At the HSEsol level, a neutral Ta vacancy (site 1 of 2) in CrTiTaC3 (space group Cm) (24-atom cell) shows a DOS near E_F (about ±0.4 eV) of 0.233 states/eV per atom, a spin polarisation near the Fermi level of -14.38 %, a net spin magnetic moment per cell of 0.134 Bohr magnetons and a maximum spin magnetic moment on a single atom of 1.755 Bohr magnetons.
According to SCAN, a neutral Ga vacancy defect in Mg2Ir2Ga (space group P4/mbm) (40-atom supercell) has a DOS near E_F (about ±0.4 eV) of 0.382 states/eV per atom.
At the MS-PBEl level, an As atom occupying a Co lattice site in Co2AlSi2 (space group P-3m1) (16.7% As-doped) shows a DOS near E_F (about ±0.4 eV) of 0.333 states/eV per atom.
At the HSE06 level, Ca2Zn7Ga (space group P-4m2) shows a DOS near E_F (about ±0.4 eV) of 0.350 states/eV per atom.